crystal & space group & system & method & result & experiment \\
\hline
Sc2CSe & P3m1 & (11-20) surface, 7.6 Å film & DFT (PBE) & conduction band minimum below the vacuum level 2.6 eV & - \\
rhombohedral Mg₂GeSiO₆ & R3, no. 146 & gold substituting for magnesium (Au_Mg) (site 2 of 2), 1/8 substitution & DFT (PBEsol) & net spin magnetic moment per cell 0.999 Bohr magnetons; maximum site-projected spin moment 0.499 Bohr magnetons & - \\
Ca2NCl & P-3m1 & (11-20) surface, 5.4 Å film & HSE06@PBE & conduction band minimum below the vacuum level 2.0 eV & - \\
tetragonal LaCu₂Ge₂ & I4/mmm, no. 139 & - & DFT (PBE) & a-axis lattice constant 4.240 Å; c-axis lattice parameter 10.22 Å & a = 4.265, c = 10.17 Å (CeAl2Ga2 type) \\